First-principles data

formula	space group	system	theory	cell parameter a [Å]	unit cell dimension b [Å]	cell length c [Å]	theoretical density [g cm⁻³]	⟨dNN⟩ [Å]	shortest Ni–X distance (X in the first shell) [Å]
Ru2NiCu5	C2/m, monoclinic	at 20 GPa	r²SCAN	5.334	8.287	4.774	10.74	2.387	2.387